Relaxed structures from a DFT study of the reaction Si-H* + Pt(acac)2 → Si-Pt(acac)* + Hacac (ligand exchange on a hydrogen-ended surface) on Si(100)-(2×1), with one H on each dimer atom

They can include metastable forms, forms that only their symmetry keeps from distorting, and reference structures, such as a clean host or a free molecule. Many lattices were held, and may come from another functional. Learned potentials proposed many of the starting structures, and made any amorphous part.

A slab (10 C, 38 H, 4 O, 1 Pt and 56 Si atoms), relaxed in r2SCAN+rVV10 with the first 32 atoms held:
109
Lattice="10.8715 0 0 0 10.8715 0 0 0 30" pbc="T T F"
H 0.806 0.806 6.006
H 6.239 0.804 6
H 1.912 1.912 6.006
H 7.35 1.914 6
H 3.524 3.524 6.006
H 8.957 3.522 6
H 4.63 4.63 6.006
H 10.068 4.632 6
H 0.804 6.239 6
H 6.242 6.242 6.006
H 7.348 7.348 6.006
H 1.914 7.35 6
H 3.522 8.957 6
H 8.959 8.959 6.006
H 4.632 10.068 6
H 10.066 10.066 6.006
Si 0 0 6.928
Si 5.436 0 6.928
Si 2.718 2.718 6.928
Si 8.154 2.718 6.928
Si 0 5.436 6.928
Si 5.436 5.436 6.928
Si 2.718 8.154 6.928
Si 8.154 8.154 6.928
Si 4.077 1.359 8.287
Si 9.513 1.359 8.287
Si 1.359 4.077 8.287
Si 6.795 4.077 8.287
Si 4.077 6.795 8.287
Si 9.513 6.795 8.287
Si 1.359 9.513 8.287
Si 6.795 9.513 8.287
Si 8.131 0.022 9.642
Si 5.46 2.694 9.643
Si 10.85 2.741 9.642
Si 8.178 5.412 9.641
Si 2.695 5.459 9.642
Si 0.024 8.131 9.643
Si 5.415 8.176 9.642
Si 2.743 10.848 9.642
Si 1.361 1.359 10.914
Si 4.077 4.077 10.915
Si 6.799 6.795 10.914
Si 9.513 9.512 10.917
Si 6.797 1.358 11.082
Si 9.515 4.076 11.081
Si 1.362 6.796 11.083
Si 4.078 9.512 11.081
Si 10.87 0.005 12.228
Si 2.718 2.718 12.23
Si 5.436 5.438 12.226
Si 8.155 8.152 12.232
Si 8.158 2.716 12.481
Si 0.002 5.437 12.482
Si 2.721 8.154 12.484
Si 5.44 10.866 12.481
Si 9.587 1.28 13.725
Si 4.004 1.434 13.717
Si 1.438 4.002 13.724
Si 6.723 4.155 13.712
Si 4.162 6.722 13.725
Si 9.441 6.872 13.724
Si 6.879 9.435 13.724
Si 1.28 9.59 13.716
Si 2.207 0.511 14.927
Si 0.505 2.212 14.939
Si 4.936 3.224 14.927
Si 3.233 4.928 14.937
Si 7.651 5.939 14.936
Si 5.956 7.644 14.942
Si 10.363 8.668 14.938
Si 8.657 10.369 14.952
H 2.578 0.141 16.324
H 0.139 2.582 16.341
H 5.322 2.835 16.314
H 2.86 5.302 16.337
H 8.018 5.553 16.331
H 5.605 8.005 16.343
H 10.769 8.296 16.325
H 8.262 10.727 16.356
H 3.595 8.586 17.302
H 9.855 6.519 17.839
C 3.513 9.052 18.289
H 2.566 9.585 18.344
H 1.034 1.009 18.418
O 5.811 9.361 18.538
C 4.684 9.964 18.51
H 3.448 0.806 18.625
C 4.474 0.466 18.667
H 4.027 3.07 18.704
H 5.745 3.562 18.734
O 8.324 8.527 18.69
Pt 7.516 10.338 18.798
O 6.706 1.272 18.949
C 5.443 1.451 18.891
C 9.981 6.891 18.861
C 9.568 8.332 18.917
H 3.535 8.245 19.026
O 9.22 0.444 19.084
C 5.008 2.866 19.137
H 0.147 6.75 19.163
C 10.526 9.315 19.183
C 10.331 10.701 19.222
C 0.642 0.735 19.406
H 0.664 8.965 19.36
H 9.325 6.295 19.5
H 0.333 1.654 19.905
H 1.44 0.251 19.969
H 4.949 3.034 20.217

A slab (10 C, 38 H, 4 O, 1 Pt and 56 Si atoms), relaxed in r2SCAN+rVV10 with the first 32 atoms held:
109
Lattice="10.8715 0 0 0 10.8715 0 0 0 30" pbc="T T F"
H 0.806 0.806 6.006
H 6.239 0.804 6
H 1.912 1.912 6.006
H 7.35 1.914 6
H 3.524 3.524 6.006
H 8.957 3.522 6
H 4.63 4.63 6.006
H 10.068 4.632 6
H 0.804 6.239 6
H 6.242 6.242 6.006
H 7.348 7.348 6.006
H 1.914 7.35 6
H 3.522 8.957 6
H 8.959 8.959 6.006
H 4.632 10.068 6
H 10.066 10.066 6.006
Si 0 0 6.928
Si 5.436 0 6.928
Si 2.718 2.718 6.928
Si 8.154 2.718 6.928
Si 0 5.436 6.928
Si 5.436 5.436 6.928
Si 2.718 8.154 6.928
Si 8.154 8.154 6.928
Si 4.077 1.359 8.287
Si 9.513 1.359 8.287
Si 1.359 4.077 8.287
Si 6.795 4.077 8.287
Si 4.077 6.795 8.287
Si 9.513 6.795 8.287
Si 1.359 9.513 8.287
Si 6.795 9.513 8.287
Si 8.13 0.021 9.642
Si 5.463 2.689 9.638
Si 10.849 2.74 9.643
Si 8.176 5.415 9.644
Si 2.696 5.462 9.639
Si 0.022 8.135 9.641
Si 5.414 8.176 9.646
Si 2.741 10.848 9.645
Si 1.357 1.357 10.919
Si 4.083 4.077 10.9
Si 6.8 6.8 10.925
Si 9.51 9.514 10.918
Si 6.789 1.347 11.084
Si 9.51 4.074 11.081
Si 1.366 6.807 11.075
Si 4.078 9.512 11.087
Si 10.862 0.001 12.237
Si 2.729 2.721 12.213
Si 5.439 5.427 12.223
Si 8.154 8.166 12.247
Si 8.151 2.701 12.475
Si 0.006 5.45 12.459
Si 2.721 8.159 12.493
Si 5.436 10.86 12.5
Si 9.564 1.267 13.734
Si 3.998 1.441 13.719
Si 1.441 4.016 13.68
Si 6.721 4.134 13.708
Si 4.163 6.71 13.718
Si 9.456 6.877 13.716
Si 1.272 9.595 13.734
Si 6.871 9.435 13.762
Si 2.165 0.565 14.906
Si 0.474 2.265 14.9
Si 4.929 3.224 14.939
Si 3.223 4.924 14.924
Si 7.681 5.907 14.909
Si 5.981 7.59 14.928
Si 10.355 8.67 14.956
Si 8.63 10.38 15.02
H 2.501 0.254 16.321
H 0.141 2.705 16.283
H 5.299 2.846 16.337
H 2.836 5.301 16.319
H 8.049 5.533 16.309
H 10.775 8.26 16.331
H 5.65 7.834 16.353
H 7.782 1.474 16.568
H 3.919 9.422 16.624
O 6.144 10.385 16.967
Pt 8.056 0.095 17.21
O 9.93 0.681 17.603
C 4.102 9.496 17.694
C 5.351 10.282 17.976
H 1.487 1.274 18.073
H 4.237 8.482 18.086
O 8.33 9.046 18.102
H 3.235 9.937 18.188
C 10.64 0.067 18.486
H 9.732 6.719 18.509
C 9.367 8.787 18.779
C 0.945 0.882 18.937
C 10.431 9.677 19.033
O 7.716 0.794 19.252
C 9.445 7.391 19.325
C 5.513 10.773 19.271
H 0.569 1.743 19.498
H 1.619 0.31 19.573
H 8.46 7.075 19.672
H 0.327 9.324 19.71
C 6.613 0.582 19.825
H 4.67 10.61 19.932
H 10.179 7.296 20.125
C 6.491 1.132 21.221
H 6.309 2.21 21.158
H 7.436 0.992 21.749
H 5.676 0.675 21.782

A slab (10 C, 38 H, 4 O, 1 Pt and 56 Si atoms), relaxed in r2SCAN+rVV10 with the first 32 atoms held:
109
Lattice="10.8715 0 0 0 10.8715 0 0 0 30" pbc="T T F"
H 0.806 0.806 6.006
H 6.239 0.804 6
H 1.912 1.912 6.006
H 7.35 1.914 6
H 3.524 3.524 6.006
H 8.957 3.522 6
H 4.63 4.63 6.006
H 10.068 4.632 6
H 0.804 6.239 6
H 6.242 6.242 6.006
H 7.348 7.348 6.006
H 1.914 7.35 6
H 3.522 8.957 6
H 8.959 8.959 6.006
H 4.632 10.068 6
H 10.066 10.066 6.006
Si 0 0 6.928
Si 5.436 0 6.928
Si 2.718 2.718 6.928
Si 8.154 2.718 6.928
Si 0 5.436 6.928
Si 5.436 5.436 6.928
Si 2.718 8.154 6.928
Si 8.154 8.154 6.928
Si 4.077 1.359 8.287
Si 9.513 1.359 8.287
Si 1.359 4.077 8.287
Si 6.795 4.077 8.287
Si 4.077 6.795 8.287
Si 9.513 6.795 8.287
Si 1.359 9.513 8.287
Si 6.795 9.513 8.287
Si 8.129 0.027 9.643
Si 5.459 2.694 9.645
Si 10.846 2.739 9.639
Si 8.174 5.417 9.646
Si 2.699 5.457 9.642
Si 0.022 8.13 9.642
Si 5.415 8.176 9.64
Si 2.745 10.848 9.642
Si 1.359 1.36 10.91
Si 4.08 4.078 10.92
Si 6.791 6.8 10.923
Si 9.507 9.512 10.913
Si 6.795 1.36 11.089
Si 9.504 4.065 11.077
Si 1.362 6.793 11.077
Si 4.09 9.517 11.079
Si 2.712 2.72 12.226
Si 5.449 5.426 12.242
Si 8.139 8.175 12.239
Si 0.003 10.864 12.221
Si 5.441 0.005 12.497
Si 8.148 2.714 12.498
Si 10.866 5.424 12.459
Si 2.738 8.15 12.466
Si 9.595 1.271 13.718
Si 3.996 1.442 13.717
Si 1.421 4.001 13.714
Si 4.163 6.721 13.717
Si 9.425 6.854 13.68
Si 1.304 9.58 13.695
Si 6.719 4.145 13.757
Si 6.865 9.452 13.771
Si 2.198 0.513 14.913
Si 0.498 2.211 14.936
Si 4.901 3.233 14.943
Si 3.21 4.939 14.919
Si 7.655 5.949 14.944
Si 10.412 8.598 14.886
Si 5.943 7.641 14.959
Si 8.722 10.324 14.953
H 10.796 8.125 16.246
H 2.561 0.141 16.31
H 0.12 2.569 16.335
H 2.832 5.319 16.316
H 8.065 5.613 16.337
H 8.641 0.9 16.414
H 5.18 2.866 16.355
H 5.558 7.99 16.36
O 7.836 2.648 16.895
O 6.367 10.827 16.982
Pt 8.329 10.496 17.243
O 10.273 10.274 17.686
H 3.982 10.518 17.706
H 1.753 9.047 17.788
C 5.837 0.627 17.976
C 7.257 2.742 17.985
C 6.292 1.811 18.517
H 8.409 4.467 18.526
C 4.621 10.828 18.536
H 6.655 4.693 18.613
C 10.709 9.477 18.591
C 1.33 9.479 18.702
C 7.473 3.992 18.818
O 7.732 9.233 18.796
H 1.687 10.509 18.757
H 4.932 9.916 19.056
H 4.059 0.601 19.213
H 5.764 2.147 19.405
C 9.956 8.646 19.423
C 8.56 8.561 19.495
H 1.683 8.914 19.563
H 7.466 3.777 19.89
H 7.364 6.861 19.92
H 10.517 8.022 20.106
C 7.928 7.617 20.475
H 8.659 7.121 21.111
H 7.21 8.164 21.091

A slab (10 C, 38 H, 4 O, 1 Pt and 56 Si atoms), relaxed in r2SCAN+rVV10 with the first 32 atoms held:
109
Lattice="10.8715 0 0 0 10.8715 0 0 0 30" pbc="T T F"
H 0.806 0.806 6.006
H 6.239 0.804 6
H 1.912 1.912 6.006
H 7.35 1.914 6
H 3.524 3.524 6.006
H 8.957 3.522 6
H 4.63 4.63 6.006
H 10.068 4.632 6
H 0.804 6.239 6
H 6.242 6.242 6.006
H 7.348 7.348 6.006
H 1.914 7.35 6
H 3.522 8.957 6
H 8.959 8.959 6.006
H 4.632 10.068 6
H 10.066 10.066 6.006
Si 0 0 6.928
Si 5.436 0 6.928
Si 2.718 2.718 6.928
Si 8.154 2.718 6.928
Si 0 5.436 6.928
Si 5.436 5.436 6.928
Si 2.718 8.154 6.928
Si 8.154 8.154 6.928
Si 4.077 1.359 8.287
Si 9.513 1.359 8.287
Si 1.359 4.077 8.287
Si 6.795 4.077 8.287
Si 4.077 6.795 8.287
Si 9.513 6.795 8.287
Si 1.359 9.513 8.287
Si 6.795 9.513 8.287
Si 8.129 0.027 9.64
Si 5.461 2.692 9.645
Si 10.848 2.738 9.639
Si 8.176 5.415 9.647
Si 2.697 5.458 9.639
Si 0.021 8.133 9.643
Si 5.412 8.178 9.638
Si 2.742 10.849 9.647
Si 1.35 1.356 10.92
Si 4.078 4.077 10.914
Si 6.793 6.806 10.917
Si 9.507 9.518 10.914
Si 6.798 1.358 11.089
Si 9.509 4.064 11.08
Si 1.363 6.794 11.075
Si 4.089 9.516 11.083
Si 10.858 -0.001 12.239
Si 2.713 2.72 12.224
Si 5.442 5.435 12.226
Si 8.139 8.18 12.234
Si 8.162 2.702 12.499
Si -0.001 5.428 12.46
Si 2.729 8.153 12.47
Si 5.453 10.865 12.498
Si 4 1.433 13.706
Si 1.427 4.001 13.715
Si 6.727 4.154 13.721
Si 4.164 6.725 13.714
Si 9.439 6.874 13.671
Si 1.284 9.574 13.701
Si 9.575 1.251 13.765
Si 6.902 9.464 13.778
Si 2.199 0.507 14.902
Si 0.504 2.211 14.936
Si 4.913 3.238 14.907
Si 3.218 4.939 14.917
Si 7.663 5.956 14.91
Si 5.952 7.65 14.94
Si 10.381 8.624 14.908
Si 8.685 10.353 15.083
H 10.814 8.099 16.235
H 2.573 0.128 16.292
H 0.162 2.579 16.344
H 5.247 2.877 16.315
H 2.857 5.303 16.323
H 8.086 5.598 16.296
H 5.569 7.982 16.348
H 8.164 1.737 17.079
O 6.361 0.059 17.243
O 8.069 2.721 17.32
Pt 8.336 10.592 17.355
O 10.259 10.197 17.645
H 4.113 10.341 17.847
H 1.523 8.83 17.924
C 5.747 0.814 18.058
H 6.88 5.002 18.067
C 7.161 2.913 18.249
H 3.634 1.131 18.309
C 4.38 0.343 18.438
H 1.874 10.475 18.411
C 6.174 2.036 18.637
C 1.345 9.568 18.71
C 7.216 4.285 18.825
C 10.755 9.879 18.787
H 8.246 4.549 19.072
H 5.496 2.428 19.386
H 4.395 0.068 19.5
O 7.901 10.474 19.454
H 6.579 4.378 19.703
H 1.745 9.211 19.658
C 10.109 9.815 20.023
C 8.767 10.114 20.304
H 10.725 9.513 20.861
C 8.276 10.024 21.723
H 7.38 9.4 21.755
H 7.983 0.152 22.059
H 9.026 9.625 22.405

A slab (10 C, 38 H, 4 O, 1 Pt and 56 Si atoms), relaxed in r2SCAN+rVV10 with the first 32 atoms held:
109
Lattice="10.8715 0 0 0 10.8715 0 0 0 30" pbc="T T F"
H 0.806 0.806 6.005
H 6.239 0.804 6
H 1.912 1.912 6.005
H 7.35 1.914 6
H 3.524 3.524 6.005
H 8.957 3.522 6
H 4.63 4.63 6.005
H 10.068 4.632 6
H 0.804 6.239 6
H 6.242 6.242 6.005
H 7.348 7.348 6.005
H 1.914 7.35 6
H 3.522 8.957 6
H 8.959 8.959 6.005
H 4.632 10.068 6
H 10.066 10.066 6.005
Si 0 0 6.928
Si 5.436 0 6.928
Si 2.718 2.718 6.928
Si 8.154 2.718 6.928
Si 0 5.436 6.928
Si 5.436 5.436 6.928
Si 2.718 8.154 6.928
Si 8.154 8.154 6.928
Si 4.077 1.359 8.287
Si 9.513 1.359 8.287
Si 1.359 4.077 8.287
Si 6.795 4.077 8.287
Si 4.077 6.795 8.287
Si 9.513 6.795 8.287
Si 1.359 9.513 8.287
Si 6.795 9.513 8.287
Si 8.131 0.022 9.642
Si 5.461 2.693 9.641
Si 10.849 2.741 9.642
Si 8.178 5.412 9.641
Si 2.695 5.459 9.641
Si 0.023 8.13 9.641
Si 5.412 8.177 9.642
Si 2.741 10.849 9.643
Si 1.358 1.358 10.916
Si 4.077 4.075 10.911
Si 6.797 6.796 10.913
Si 9.513 9.51 10.914
Si 6.795 1.356 11.082
Si 9.511 4.074 11.082
Si 1.361 6.796 11.081
Si 4.077 9.513 11.083
Si 2.721 2.717 12.226
Si 5.437 5.435 12.223
Si 8.153 8.154 12.23
Si 0 10.868 12.228
Si 5.437 -0.001 12.486
Si 8.156 2.71 12.482
Si 0.001 5.435 12.477
Si 2.716 8.158 12.484
Si 9.589 1.271 13.721
Si 3.993 1.43 13.722
Si 1.432 3.995 13.713
Si 6.715 4.147 13.714
Si 4.157 6.72 13.714
Si 9.442 6.874 13.717
Si 6.88 9.44 13.727
Si 1.282 9.594 13.725
Si 0.506 2.205 14.93
Si 4.922 3.225 14.933
Si 3.223 4.931 14.922
Si 7.648 5.937 14.92
Si 5.949 7.644 14.935
Si 10.367 8.663 14.941
Si 2.211 0.505 14.957
Si 8.663 10.365 14.962
H 2.602 0.126 16.343
H 0.097 2.621 16.298
H 5.292 2.857 16.334
H 2.854 5.328 16.315
H 8.019 5.537 16.312
H 5.577 8.009 16.336
H 10.772 8.251 16.315
H 8.271 10.747 16.348
H 7.593 2.996 17.549
H 3.264 7.783 17.636
H 8.855 6.664 18.031
H 1.783 4.693 18.31
Pt 0.038 0.061 18.643
O 9.264 1.167 18.614
C 7.95 3.09 18.581
H 2.949 3.372 18.585
O 1.303 1.588 18.673
C 9.298 2.443 18.686
C 2.995 7.896 18.693
O 9.645 9.406 18.719
O 1.685 9.827 18.654
C 0.902 2.794 18.792
C 10.444 3.233 18.812
H 7.979 4.148 18.841
C 1.651 8.555 18.78
C 2.003 3.807 18.909
H 10.292 4.305 18.877
C 0.504 7.772 18.945
C 10.046 8.206 18.892
C 8.947 7.19 18.989
H 0.658 6.707 19.08
H 7.236 2.564 19.217
H 2.996 6.907 19.151
H 7.998 7.681 19.203
H 3.752 8.53 19.157
H 9.166 6.447 19.758
H 2.103 4.123 19.954

A slab (10 C, 38 H, 4 O, 1 Pt and 56 Si atoms), relaxed in r2SCAN+rVV10 with the first 32 atoms held:
109
Lattice="10.8715 0 0 0 10.8715 0 0 0 30" pbc="T T F"
H 0.806 0.806 6.005
H 6.239 0.804 6
H 1.912 1.912 6.005
H 7.35 1.914 6
H 3.524 3.524 6.005
H 8.957 3.522 6
H 4.63 4.63 6.005
H 10.068 4.632 6
H 0.804 6.239 6
H 6.242 6.242 6.005
H 7.348 7.348 6.005
H 1.914 7.35 6
H 3.522 8.957 6
H 8.959 8.959 6.005
H 4.632 10.068 6
H 10.066 10.066 6.005
Si 0 0 6.928
Si 5.436 0 6.928
Si 2.718 2.718 6.928
Si 8.154 2.718 6.928
Si 0 5.436 6.928
Si 5.436 5.436 6.928
Si 2.718 8.154 6.928
Si 8.154 8.154 6.928
Si 4.077 1.359 8.287
Si 9.513 1.359 8.287
Si 1.359 4.077 8.287
Si 6.795 4.077 8.287
Si 4.077 6.795 8.287
Si 9.513 6.795 8.287
Si 1.359 9.513 8.287
Si 6.795 9.513 8.287
Si 8.13 0.023 9.642
Si 5.459 2.695 9.642
Si 10.849 2.741 9.642
Si 8.178 5.411 9.641
Si 2.694 5.46 9.642
Si 0.023 8.13 9.642
Si 5.412 8.177 9.642
Si 2.741 10.849 9.642
Si 1.359 1.358 10.915
Si 4.074 4.076 10.914
Si 6.796 6.795 10.912
Si 9.512 9.512 10.915
Si 6.795 1.358 11.082
Si 9.512 4.076 11.083
Si 1.359 6.795 11.083
Si 4.076 9.512 11.082
Si 0.001 -0.001 12.227
Si 2.715 2.719 12.23
Si 5.435 5.436 12.224
Si 8.155 8.15 12.228
Si 5.435 -0.001 12.482
Si 8.156 2.713 12.483
Si 0 5.435 12.483
Si 2.715 8.157 12.485
Si 9.595 1.28 13.722
Si 3.992 1.43 13.72
Si 1.429 3.995 13.724
Si 6.716 4.152 13.714
Si 4.155 6.72 13.718
Si 9.441 6.876 13.722
Si 6.878 9.439 13.716
Si 1.274 9.588 13.725
Si 2.202 0.505 14.942
Si 4.922 3.226 14.926
Si 3.222 4.931 14.932
Si 7.649 5.939 14.928
Si 5.949 7.647 14.929
Si 8.668 10.363 14.937
Si 0.501 2.212 14.955
Si 10.366 8.657 14.958
H 2.606 0.119 16.325
H 0.119 2.603 16.342
H 5.296 2.858 16.326
H 2.855 5.31 16.331
H 8.021 5.546 16.321
H 5.573 8.026 16.326
H 10.749 8.268 16.344
H 8.259 10.755 16.311
H 2.932 2.997 17.814
H 3.736 8.43 17.939
H 7.83 7.16 18.054
H 7.244 2.724 18.281
H 5.89 1.568 18.397
O 9.058 1.111 18.714
O 0.831 1.435 18.745
O 9.421 9.064 18.733
Pt 10.559 10.686 18.716
C 7.839 0.737 18.786
C 6.849 1.865 18.824
H 6.397 7.856 18.849
C 8.146 9.124 18.814
O 1.186 9.388 18.759
C 7.374 10.289 18.844
C 2.098 1.37 18.896
C 2.786 2.701 18.861
C 7.483 7.782 18.884
C 2.397 9.757 18.928
H 6.299 10.158 18.887
C 2.856 0.202 19.036
C 3.386 8.629 18.959
H 3.922 0.331 19.182
H 3.763 2.67 19.344
H 2.155 3.459 19.328
H 2.908 7.724 19.333
H 4.253 8.878 19.573
H 7.785 7.28 19.807
H 6.685 2.168 19.864

A slab (10 C, 38 H, 4 O, 1 Pt and 56 Si atoms), relaxed in r2SCAN+rVV10 with the first 32 atoms held:
109
Lattice="10.8715 0 0 0 10.8715 0 0 0 30" pbc="T T F"
H 0.806 0.806 6.005
H 6.239 0.804 6
H 1.912 1.912 6.005
H 7.35 1.914 6
H 3.524 3.524 6.005
H 8.957 3.522 6
H 4.63 4.63 6.005
H 10.068 4.632 6
H 0.804 6.239 6
H 6.242 6.242 6.005
H 7.348 7.348 6.005
H 1.914 7.35 6
H 3.522 8.957 6
H 8.959 8.959 6.005
H 4.632 10.068 6
H 10.066 10.066 6.005
Si 0 0 6.928
Si 5.436 0 6.928
Si 2.718 2.718 6.928
Si 8.154 2.718 6.928
Si 0 5.436 6.928
Si 5.436 5.436 6.928
Si 2.718 8.154 6.928
Si 8.154 8.154 6.928
Si 4.077 1.359 8.287
Si 9.513 1.359 8.287
Si 1.359 4.077 8.287
Si 6.795 4.077 8.287
Si 4.077 6.795 8.287
Si 9.513 6.795 8.287
Si 1.359 9.513 8.287
Si 6.795 9.513 8.287
Si 8.129 0.022 9.642
Si 5.458 2.693 9.642
Si 10.848 2.744 9.641
Si 8.177 5.415 9.641
Si 2.694 5.458 9.643
Si 0.022 8.13 9.642
Si 5.414 8.177 9.643
Si 2.744 10.848 9.64
Si 1.364 1.362 10.908
Si 4.075 4.073 10.916
Si 6.797 6.797 10.917
Si 9.509 9.511 10.916
Si 6.791 1.356 11.083
Si 9.511 4.08 11.08
Si 1.36 6.796 11.082
Si 4.078 9.514 11.083
Si 0.004 0.004 12.212
Si 2.716 2.716 12.235
Si 5.436 5.434 12.224
Si 8.152 8.155 12.24
Si 8.152 2.717 12.474
Si -0.001 5.439 12.481
Si 2.719 8.156 12.481
Si 5.434 10.869 12.492
Si 9.591 1.282 13.699
Si 3.993 1.43 13.734
Si 1.429 4 13.723
Si 6.718 4.151 13.714
Si 4.157 6.718 13.715
Si 9.443 6.875 13.73
Si 6.872 9.436 13.739
Si 1.275 9.594 13.708
Si 2.187 0.509 14.94
Si 0.489 2.214 14.938
Si 4.924 3.232 14.932
Si 3.221 4.934 14.932
Si 7.653 5.932 14.934
Si 5.951 7.627 14.941
Si 10.367 8.674 14.941
Si 8.669 10.38 14.933
H 2.53 0.12 16.339
H 0.102 2.587 16.333
H 5.301 2.869 16.33
H 2.85 5.312 16.33
H 8.014 5.546 16.33
H 5.574 7.949 16.344
H 10.794 8.313 16.321
H 8.324 10.822 16.308
H 5.175 10.39 16.642
H 10.624 5.913 17.434
C 5.119 10.459 17.736
H 4.383 0.351 17.983
H 8.662 3.66 18.102
H 4.797 9.485 18.105
C 6.478 10.805 18.262
H 5.958 1.979 18.364
O 7.279 9.816 18.382
C 6.769 1.277 18.513
C 10.367 6.047 18.493
H 9.349 5.69 18.634
O 9.323 8.124 18.656
C 10.427 7.503 18.835
C 7.997 1.821 18.895
Pt 9.179 10.083 18.914
C 8.142 3.307 18.999
O 9.073 1.176 19.132
H 7.18 3.817 19.061
H 0.191 5.453 19.087
C 0.762 8.054 19.281
H 1.588 7.365 19.406
O 0.185 10.363 19.477
C 1.011 9.394 19.59
H 2.666 10.734 19.679
H 8.762 3.564 19.859
H 3.103 9.029 19.995
C 2.346 9.799 20.141
H 2.243 9.987 21.214

A slab (10 C, 38 H, 4 O, 1 Pt and 56 Si atoms), relaxed in r2SCAN+rVV10 with the first 32 atoms held:
109
Lattice="10.8715 0 0 0 10.8715 0 0 0 30" pbc="T T F"
H 0.806 0.806 6.006
H 6.239 0.804 6
H 1.912 1.912 6.006
H 7.35 1.914 6
H 3.524 3.524 6.006
H 8.957 3.522 6
H 4.63 4.63 6.006
H 10.068 4.632 6
H 0.804 6.239 6
H 6.242 6.242 6.006
H 7.348 7.348 6.006
H 1.914 7.35 6
H 3.522 8.957 6
H 8.959 8.959 6.006
H 4.632 10.068 6
H 10.066 10.066 6.006
Si 0 0 6.928
Si 5.436 0 6.928
Si 2.718 2.718 6.928
Si 8.154 2.718 6.928
Si 0 5.436 6.928
Si 5.436 5.436 6.928
Si 2.718 8.154 6.928
Si 8.154 8.154 6.928
Si 4.077 1.359 8.287
Si 9.513 1.359 8.287
Si 1.359 4.077 8.287
Si 6.795 4.077 8.287
Si 4.077 6.795 8.287
Si 9.513 6.795 8.287
Si 1.359 9.513 8.287
Si 6.795 9.513 8.287
Si 8.131 0.023 9.642
Si 5.46 2.694 9.642
Si 10.85 2.74 9.643
Si 8.178 5.411 9.642
Si 2.694 5.46 9.643
Si 0.023 8.131 9.643
Si 5.413 8.177 9.642
Si 2.742 10.848 9.642
Si 1.361 1.358 10.915
Si 4.076 4.075 10.914
Si 6.796 6.794 10.912
Si 9.513 9.513 10.916
Si 6.797 1.361 11.082
Si 9.515 4.077 11.083
Si 1.358 6.795 11.084
Si 4.075 9.511 11.082
Si 2.716 2.719 12.23
Si 5.437 5.434 12.225
Si 8.154 8.151 12.227
Si 0.003 10.87 12.229
Si 5.436 0 12.477
Si 8.16 2.716 12.484
Si 0 5.436 12.486
Si 2.713 8.156 12.485
Si 9.599 1.282 13.722
Si 3.995 1.429 13.716
Si 1.431 3.992 13.726
Si 6.724 4.156 13.718
Si 4.151 6.715 13.715
Si 9.441 6.879 13.724
Si 6.876 9.441 13.713
Si 1.276 9.588 13.728
Si 2.207 0.506 14.942
Si 4.931 3.222 14.921
Si 3.226 4.924 14.935
Si 7.646 5.951 14.935
Si 5.94 7.651 14.924
Si 8.665 10.367 14.932
Si 0.505 2.21 14.962
Si 10.364 8.662 14.96
H 2.619 0.104 16.317
H 0.123 2.602 16.347
H 5.32 2.846 16.314
H 2.862 5.292 16.338
H 8.015 5.584 16.336
H 5.543 8.021 16.316
H 10.74 8.269 16.347
H 8.244 10.779 16.297
H 7.73 3.288 17.474
H 2.833 7.548 17.743
H 3.992 2.106 17.993
H 5.994 9.143 18.419
C 7.636 2.942 18.51
H 7.329 7.964 18.515
C 8.286 1.597 18.63
O 9.562 1.631 18.558
Pt 10.668 10.858 18.621
O 1.319 1.255 18.681
O 0.904 9.214 18.668
O 9.143 9.592 18.669
C 7.497 0.452 18.775
H 6.425 0.605 18.834
H 6.579 2.915 18.771
C 2.832 7.908 18.778
C 2.173 9.254 18.819
C 7.935 9.994 18.78
C 2.516 0.861 18.889
C 6.928 8.891 18.924
C 3.525 1.966 18.976
C 2.949 10.405 18.981
H 8.161 3.665 19.138
H 3.862 7.944 19.132
H 4.011 10.256 19.144
H 3.035 2.899 19.254
H 2.256 7.192 19.368
H 4.314 1.728 19.692
H 6.71 8.733 19.986

A slab (5 C, 30 H, 2 O, 1 Pt and 56 Si atoms), relaxed in r2SCAN+rVV10 with the first 32 atoms held:
94
Lattice="10.8715 0 0 0 10.8715 0 0 0 30" pbc="T T F"
H 0.806 0.806 6.005
H 6.239 0.804 6
H 1.912 1.912 6.005
H 7.35 1.914 6
H 3.524 3.524 6.005
H 8.957 3.522 6
H 4.63 4.63 6.005
H 10.068 4.632 6
H 0.804 6.239 6
H 6.242 6.242 6.005
H 7.348 7.348 6.005
H 1.914 7.35 6
H 3.522 8.957 6
H 8.959 8.959 6.005
H 4.632 10.068 6
H 10.066 10.066 6.005
Si 0 0 6.928
Si 5.436 0 6.928
Si 2.718 2.718 6.928
Si 8.154 2.718 6.928
Si 0 5.436 6.928
Si 5.436 5.436 6.928
Si 2.718 8.154 6.928
Si 8.154 8.154 6.928
Si 4.077 1.359 8.287
Si 9.513 1.359 8.287
Si 1.359 4.077 8.287
Si 6.795 4.077 8.287
Si 4.077 6.795 8.287
Si 9.513 6.795 8.287
Si 1.359 9.513 8.287
Si 6.795 9.513 8.287
Si 8.13 0.023 9.639
Si 5.453 2.698 9.637
Si 10.853 2.727 9.643
Si 8.175 5.428 9.643
Si 2.694 5.459 9.64
Si 0.026 8.127 9.645
Si 5.427 8.173 9.642
Si 2.728 10.851 9.645
Si 4.072 4.075 10.915
Si 6.808 6.811 10.948
Si 9.51 9.514 10.914
Si 1.343 1.343 10.951
Si 6.791 1.362 11.068
Si 9.52 4.085 11.051
Si 1.365 6.789 11.084
Si 4.077 9.508 11.053
Si 2.713 2.717 12.237
Si 5.434 5.436 12.229
Si 8.201 8.166 12.277
Si 10.859 10.82 12.277
Si 5.407 0.013 12.448
Si 8.14 2.753 12.434
Si 10.869 5.418 12.469
Si 2.741 8.156 12.46
Si 3.986 1.427 13.726
Si 9.565 1.352 13.692
Si 1.429 3.992 13.731
Si 6.718 4.159 13.716
Si 4.155 6.715 13.72
Si 9.486 6.855 13.745
Si 6.803 9.446 13.711
Si 1.299 9.522 13.739
Si 8.563 10.468 14.832
Si 2.2 0.474 14.937
Si 0.507 2.19 14.946
Si 4.932 3.217 14.929
Si 3.227 4.923 14.938
Si 7.666 5.939 14.933
Si 5.949 7.628 14.946
Si 10.747 8.272 15.14
H 0.768 7.357 15.924
H 2.583 0.124 16.337
H 0.112 2.562 16.336
H 5.317 2.842 16.323
H 2.867 5.294 16.338
H 8.017 5.553 16.332
H 5.572 8.019 16.336
Pt 9.647 9.707 16.57
O 8.868 0.162 18.014
O 0.005 8.919 18.106
C 9.32 0.348 19.19
C 0.161 9.408 19.271
H 8.758 2.392 19.361
H 2.102 8.569 19.536
C 10.343 10.498 19.814
C 8.649 1.468 19.935
H 7.578 1.262 20.009
C 1.183 8.695 20.112
H 0.813 7.693 20.347
H 10.604 10.792 20.823
H 9.06 1.611 20.934
H 1.396 9.222 21.043
